* Cl substituting on the Si site at the (211) twin interface in C11b-type WSi<sub>2</sub>, solute coverage of one atom per 0.85 nm²: r2SCAN (remark: not checked against measurements) segregation energy from a substitutional site in bulk WSi2 (negative if bound) (most stable site) -1.93 eV